elementary step CHOH* + * → CH* + OH* on Ru(0001) by r2SCAN+rVV10//rev-vdW-DF2 (remark: the same calculation in rev-vdW-DF2 missed its lab check) -> activation barrier from the adsorbed reactant 0.38 eV